First-principles data

According to revPBE, the (100) facet of orthorhombic PtIrSi2 in Pmn21, #31 (7.1 Å film) (remark: doubtful: it includes the strain energy of another functional's geometry) has a surface formation energy of 1.98 J m⁻². At the PET-OMat-S+D3(BJ) (machine-learned potential) level, the (100) facet of orthorhombic CdHgTe2 in Pmn21, #31 (9.2 Å film) shows a surface formation energy of 0.27 J m⁻².